We ran DFT (r2SCAN) on MgZnO2 in space group Pmc2₁ doped to 2.6×10²¹ cm⁻³ with Hf on the Mg sublattice (12.5% of sites) (ordered alloy, periodic array of neutral dopants, at the undoped r2SCAN lattice, site symmetry m) (remark: not checked against measurements; the host is distorted throughout the cell) and found that its εa, dopant-induced strain along a with the cell relaxed is -0.063 %, its lattice strain along b if the cell were freed is 1.697 %, its lattice strain parallel to c on releasing the cell constraint is 1.252 %, its dopant-induced linear strain normalized to dopant density is 3.63 Å3 and its calculated energy gap change attributable purely to doping-induced lattice strain is -0.119 eV.